DFT results

Compound; Space group; System; Method; Average distance from each atom to its closest neighbor [Å]; Film thickness measured between the outermost atomic centers [Å]; Smallest interatomic separation [Å]
ZrCuSiAs; P4/nmm; (100) surface, 3.6 Å film; DFT (r2SCAN); 2.471; 2.997; 2.385